At the optB88-vdW level, orthorhombic ScInGaN3 (#44) (+2.4% biaxial strain in the (001) plane) shows a V/N of 14.5 Å3/atom.